Q: What does HSE06 hybrid DFT give for iridium incorporated on the rhodium sublattice (Ir<sub>Rh</sub>) in RhInF<sub>6</sub> [R-3] (sublattice concentration 1/4)?
A: The calculated width of the largest electronic gap close to E<sub>F</sub> is 3.070 eV and the calculated occupied-unoccupied gap is 3.070 eV.